Calculated properties

According to HSEsol, the neutral V$_{Ga}$ defect in magnesium scandium gallium oxide (MgScGaO$_4$) [Imma] (simulation box of 28 atoms) has a calculated maximum bandgap in the neighbourhood of the Fermi energy of 2.709 eV, a calculated energy of the lowest unoccupied state relative to the highest occupied state of 0.000 eV, a total spin moment m$_s$ of the cell of 3 Bohr magnetons and a highest spin moment of any atom of 0.440 Bohr magnetons.